Calculated properties

GaSb in F-43m, #216, Sb primary knock-on atom (PKA), 4-fold coordinated by Ga, 144 atoms in the cell, 0 K, knock-on direction ≈3° from [-1-1-1] and 3° from an outward bond vector, Ga atom 2.6 Å ahead and 0.1 Å off that line, one run with recoil energy 8.29 eV
functional: r2SCAN molecular dynamics
distance between the recoiling atom and its original site 78.62 fs into the recoil: 0.94 Å
distance between the recoiling atom and its original site 116.84 fs into the recoil: 0.74 Å
distance between the recoiling atom and its original site 172.91 fs into the recoil: 0.66 Å
distance between the recoiling atom and its original site 255.41 fs into the recoil: 0.39 Å
distance between the recoiling atom and its original site 382.91 fs into the recoil: 0.14 Å
distance between the recoiling atom and its original site 577.91 fs into the recoil: 0.20 Å